Computed values

DFT (PBEsol) predicts that ordered HfRhAs0.5P0.5 (P-4m2, tetragonal) has an elastic Debye temperature of 307.4 K.

BLYP predicts that ordered Cs0.5Rb0.5CaBi (P4mm, tetragonal) has an elastic Debye temperature of 123.8 K.

DFT (PBEsol) predicts that LuCs3BrCl5 (P1, triclinic) has an elastic Debye temperature of 95.22 K.

PET-OMat-S (machine-learned potential) predicts that ordered In0.5Ga0.5As0.25Sb0.75 (Pm, monoclinic) has an elastic Debye temperature of 216.2 K.

DFT (PBEsol) predicts that Pb2SrS3 (P-3m1, trigonal) has an elastic Debye temperature of 251.1 K.

HSE06 hybrid DFT gives AlCd2NaS4 (I-42m, tetragonal) an elastic Debye temperature of 260.0 K.

DFT (PBEsol) gives MnHf2 (I4/mmm, tetragonal) an elastic Debye temperature of 203.7 K.

MACE-MPA-0 (machine-learned potential) predicts that ordered In0.5Al0.5P0.5Sb0.5 (P222_1, orthorhombic) has an elastic Debye temperature of 266.3 K.

HSE06 hybrid DFT predicts that Mo3Hf (P4/mmm, tetragonal) has an elastic Debye temperature of 308.8 K.

SevenNet-0 (machine-learned potential) gives ordered Ga0.5Al0.5BN2 (Pm, monoclinic) an elastic Debye temperature of 922.8 K.

DFT (PBEsol) gives ordered Sr0.5Ca0.5GeTe0.5S1.5 (Pm, monoclinic) an elastic Debye temperature of 250.5 K.

PET-OMat-S (machine-learned potential) predicts that InMn2B2 (Cmmm, orthorhombic) has an elastic Debye temperature of 436.8 K.

DFT (PBEsol) gives SnRbAs (R3m, rhombohedral) an elastic Debye temperature of 197.7 K.

SevenNet-0 (machine-learned potential) predicts that ordered TaVSi2Sb0.5P1.5 (I4mm, tetragonal) has an elastic Debye temperature of 339.6 K.

DFT (PBEsol) predicts that IrRhZnAl (F-43m) has an elastic Debye temperature of 424.1 K.

HSE06 hybrid DFT predicts that CaLaPdZn2 (Imm2) has an elastic Debye temperature of 210.8 K.

vdW-DF3-opt1 predicts that Sr2BaSb2 (P-3m1, trigonal) has an elastic Debye temperature of 173.0 K.

SOGGA predicts that Ba3Se2Te (P-3m1, trigonal) has an elastic Debye temperature of 199.0 K.

HSEsol predicts that RbIBr2 (R-3m, rhombohedral) has an elastic Debye temperature of 99.01 K.

HSE06 hybrid DFT predicts that VGeSb (I4mm, tetragonal) has an elastic Debye temperature of 457.4 K.

HISS predicts that Ba3Sc2Cu2O5Te2 (I4/mmm) has an elastic Debye temperature of 324.8 K.

DFT (PBEsol) predicts that In3BSbAs3 (R3m, rhombohedral) has an elastic Debye temperature of 260.2 K.

HSE06 hybrid DFT predicts that NiNb2 (I4/mcm, tetragonal) has an elastic Debye temperature of 352.2 K.

SevenNet-l3i5 (machine-learned potential) predicts that Sc3Rb2CuO6 (C2/m) has an elastic Debye temperature of 360.1 K.